First-principles data

crystal; space group; system; functional; remark; result
rhombohedral CuRb2Cs3Sb2; R-3m; shear strain of +3% between the [0001] and [11-20] directions; r²SCAN; -; "min. optical phonon freq. at Γ (imag. as negative) 32.00 1/cm; ε∞ (isotropic average) 6.066; orientationally averaged refractive index in the long-wavelength limit 2.463"
tetragonal K2RbFrOI2; I4mm; -; N12; -; "min. optical phonon freq. at Γ (imag. as negative) 28.60 1/cm; ε∞ (isotropic average) 2.955; orientationally averaged refractive index in the long-wavelength limit 1.719"
tetragonal Ga2FeSe4; P-42m; -; LDA; not the ground state; min. optical phonon freq. at Γ (imag. as negative) 71.83 1/cm
tetragonal ZnRu3V2; P4/mmm; uniaxially strained by -2.4% along [001]; PBEsol; -; min. optical phonon freq. at Γ (imag. as negative) 120.8 1/cm
cristobalite-type BAsO4; I-4; -1.2% biaxial strain in the (110) plane; PBEsol; -; "min. optical phonon freq. at Γ (imag. as negative) 204.2 1/cm; κl,avg (300 K) 34.80 W/m-K; κph(300 K) perpendicular to the c axis 36.68 W/m-K; lattice contribution to the c-axis thermal conductivity at 300 K 31.04 W/m-K; directionally averaged lattice thermal conductivity at 300 K without isotope scattering 34.88 W/m-K"
Sc2Zr2CoNiZn2; I4mm; at 8 GPa; r²SCAN; -; min. optical phonon freq. at Γ (imag. as negative) 97.90 1/cm
tetragonal Zn4HgS5; I-4; +1.6% (001) biaxial strain, out-of-plane dimension fixed; PBEsol; -; min. optical phonon freq. at Γ (imag. as negative) 56.28 1/cm
K2NaRhI4Br2; C2/m; -; r2SCAN+D3(BJ); -; "min. optical phonon freq. at Γ (imag. as negative) -31.81 1/cm; ε∞ (isotropic average) 3.989; orientationally averaged refractive index in the long-wavelength limit 1.997"
orthorhombic Zn3CdSeTe3; Pmm2; -; r²SCAN; -; "min. optical phonon freq. at Γ (imag. as negative) 45.18 1/cm; ε∞ (isotropic average) 7.514; orientationally averaged refractive index in the long-wavelength limit 2.741"
cubic AcSCl; F-43m; +0.5% (111) biaxial strain; HSE12; -; min. optical phonon freq. at Γ (imag. as negative) 150.4 1/cm
orthorhombic SrBa2SiCl2; Immm; -; optB88-vdW; -; min. optical phonon freq. at Γ (imag. as negative) 62.94 1/cm
HfCu; P4/nmm; -; MACE-MPA-0 (machine-learned potential); -; min. optical phonon freq. at Γ (imag. as negative) 100.9 1/cm
cubic Al3Cu; Pm-3n; -; LDA; -; min. optical phonon freq. at Γ (imag. as negative) 38.20 1/cm
monoclinic Mo2SeTe3; Pm; -; rVV10; -; min. optical phonon freq. at Γ (imag. as negative) 93.13 1/cm
BaCd2PtSi; I4mm; -; HSE06; -; min. optical phonon freq. at Γ (imag. as negative) 73.57 1/cm
TaPd2; Cmcm; -; MACE-MPA-0 (machine-learned potential); doubtful; min. optical phonon freq. at Γ (imag. as negative) 133.6 1/cm